Computed values

- gas-phase reaction SnH2 → Sn + H2: ωB97M(2)//PBE0-D3(BJ) (remark: not checked against measurements; spin-orbit coupling is treated only roughly) reaction enthalpy at 298 K 57.4 kJ/mol
- the gas-phase reaction Pt(MeCp)Me3 + HF → PtMe3F + MeCpH: CCSD(T)//PBE0-D3(BJ) (remark: not checked against measurements) reaction enthalpy at 298 K 141.5 kJ/mol
- Mo(CO)₅ + Si₂H₆ → Mo(SiH₃)₂(CO)₅ (gas phase, oxidative addition): ωB97M-V//ωB97X-D3(BJ) (remark: this method missed its lab check on transition metals' reaction enthalpies; the bond is only partly broken in the product) reaction enthalpy at 298 K -74.0 kJ/mol, Gibbs energy of reaction at 100 °C and 1 bar -8.9 kJ/mol, Gibbs energy of reaction at 200 °C and 1 bar 8.6 kJ/mol, Gibbs energy of reaction at 300 °C and 1 bar 26.0 kJ/mol, Gibbs energy of reaction at 400 °C and 1 bar 43.2 kJ/mol
- gas-phase reaction MoCp2Cl2 → MoCp2Cl + Cl: optB88-vdW//PBE0-D3(BJ) (remark: not checked against measurements) reaction enthalpy at 298 K 297.0 kJ/mol
- gas-phase reaction BiF3 + H2O → BiF2(OH) + HF: CCSD(T)//PBE0-D3(BJ) (remark: not checked against measurements) reaction enthalpy at 298 K 22.0 kJ/mol
- the gas-phase reaction Se(NMe2)2 + NH3 → Se(NH2)(NMe2) + HNMe2: CCSD(T)//PBE0-D3(BJ) (remark: not checked against measurements) reaction enthalpy at 298 K 19.1 kJ/mol
- gas-phase reaction (CH3)2NNH2 → CH3NCH2 + NH3: RPBE//PBE0-D3(BJ) (remark: not checked against measurements) reaction enthalpy at 298 K -69.4 kJ/mol
- gas-phase reaction Al(EtCp) → Al + EtCp: optB88-vdW//PBE0-D3(BJ) (remark: not checked against measurements) reaction enthalpy at 298 K 361.9 kJ/mol
- gas-phase reaction WCl5 + SiH3NHSiH3 → W(N(SiH3)2)Cl4 + HCl, second reactant: a molecular model of an imide bridge; surface modeled: silicon nitride: PW6B95-D3(BJ)//ωB97X-D3(BJ) (remark: not checked against measurements; strong spin-orbit coupling is left out) reaction enthalpy at 298 K -20.1 kJ/mol
- gas-phase reaction Al(C2H5)2(EtCp) → Al(C2H5)2(CH3) + cyclo[C(CH2)CHCHCHCH]: PBE0-D3(BJ) (remark: not checked against measurements) reaction enthalpy at 298 K 172.3 kJ/mol, reaction entropy at 298 K and 1 bar 203 J/(mol K)
- the gas-phase reaction WCl5 + Si(CH3)(OSiH3)3 → W(CH3)Cl4 + SiCl(OSiH3)3, second reactant: a molecular model of a methyl; surface modeled: a low-k organosilicate: CCSD(T)//ωB97X-D3(BJ) (remark: not checked against measurements; strong spin-orbit coupling is left out) reaction enthalpy at 298 K -3.3 kJ/mol
- the gas-phase reaction MoO2(NMe2)2 → MoO2H(NMe2) + MeN=CH2: CCSD(T)//PBE0-D3(BJ) (remark: not checked against measurements) reaction enthalpy at 298 K 162.9 kJ/mol
- gas-phase silylation reaction Al(CH₃)₂Cl + Si₂H₆ → Al(SiH₃)(CH₃)₂ + SiH₃Cl: PW6B95-D3(BJ)//ωB97X-D3(BJ) (remark: not checked against measurements) reaction enthalpy at 298 K 83.0 kJ/mol
- gas-phase reaction SiH3Cl → SiH2 + HCl: ωB97M-V//PBE0-D3(BJ) (remark: not checked against measurements) reaction enthalpy at 298 K 309.1 kJ/mol
- gas-phase reaction SiH2(NEt2)2 + HF → SiH2F(NEt2) + HNEt2: r²SCAN-D4//PBE0-D3(BJ) (remark: not checked against measurements) reaction enthalpy at 298 K -93.1 kJ/mol
- gas-phase reaction Be(OtBu)2 → Be(OH)(OtBu) + Me2C=CH2: PBE0-D3(BJ) (remark: not checked against measurements) reaction enthalpy at 298 K 64.2 kJ/mol, reaction entropy at 298 K and 1 bar 190 J/(mol K)
- the gas-phase reaction AlCl3 + NH3 → AlCl2(NH2) + HCl: ωB97M(2)//PBE0-D3(BJ) (remark: not checked against measurements) reaction enthalpy at 298 K 49.2 kJ/mol
- gas-phase reaction ZrCp2Me2 + H2O → ZrCpMe2(OH) + CpH: ωB97M(2)//PBE0-D3(BJ) (remark: not checked against measurements) reaction enthalpy at 298 K 48.1 kJ/mol
- gas-phase reaction Zn(OtBu)2 + H2S → Zn(OtBu)(SH) + tBuOH: ωB97M(2)//PBE0-D3(BJ) (remark: not checked against measurements) reaction enthalpy at 298 K -51.2 kJ/mol
- Co(CO)₃ + SiH₂Cl₂ → CoH(SiHCl₂)(CO)₃ (gas phase, oxidative addition): ωB97M-V//ωB97X-D3(BJ) (remark: this method missed its lab check on transition metals' reaction enthalpies; the bond is only partly broken in the product) reaction enthalpy at 298 K -62.4 kJ/mol, Gibbs energy of reaction at 100 °C and 1 bar -2.4 kJ/mol, Gibbs energy of reaction at 200 °C and 1 bar 14.5 kJ/mol, Gibbs energy of reaction at 300 °C and 1 bar 31.2 kJ/mol, Gibbs energy of reaction at 400 °C and 1 bar 47.9 kJ/mol
- gas-phase insertion reaction of SiH₂ with In(CH₃)₃ giving In(SiH₂CH₃)(CH₃)₂: ωB97M-V//ωB97X-D3(BJ) reaction enthalpy at 298 K -260.0 kJ/mol, Gibbs energy of reaction at 100 °C and 1 bar -205.5 kJ/mol, Gibbs energy of reaction at 200 °C and 1 bar -190.5 kJ/mol, Gibbs energy of reaction at 300 °C and 1 bar -175.6 kJ/mol, Gibbs energy of reaction at 400 °C and 1 bar -160.7 kJ/mol
- the gas-phase protolysis BCl3 + (CH3)2NNH2 → BCl2NHN(CH3)2 + HCl: CCSD(T)//ωB97X-D3(BJ) reaction enthalpy at 298 K -58.6 kJ/mol
- the gas-phase reaction AlH2(OiPr) → AlH3 + Me2CO: CCSD(T)//PBE0-D3(BJ) (remark: not checked against measurements) reaction enthalpy at 298 K 190.1 kJ/mol
- gas-phase reaction CoCp(CO) + B(OH)(OSiH3)2 → CoH(OB(OSiH3)2)Cp(CO), second reactant: a molecular model of boron's hydroxyl; surface modeled: silica: ωB97M-V//ωB97X-D3(BJ) (remark: not checked against measurements) reaction enthalpy at 298 K 19.6 kJ/mol, Gibbs energy of reaction at 100 °C and 1 bar 96.2 kJ/mol, Gibbs energy of reaction at 200 °C and 1 bar 117.5 kJ/mol, Gibbs energy of reaction at 300 °C and 1 bar 138.8 kJ/mol, Gibbs energy of reaction at 400 °C and 1 bar 160.0 kJ/mol